Computed values

cubic TiMnCoGa (space group No. 216), -2.4% biaxial strain in the (001) plane, other dimensions held | DFT-PBEsol | local orbital moment on the most magnetic species 0.041 Bohr magnetons | E(ε) − E(0) 21.23 meV atom⁻¹ | ⟨σ<sub>∥</sub>⟩ (tension positive) -12.27 GPa